Task: estimate the MACE-MPA-0+D3(BJ) (machine-learned potential) result for marcasite-type RuP2 (space group Pnnm) (remark: without LO-TO splitting).
Answer: highest-frequency Γ mode without LO–TO splitting 444 cm^-1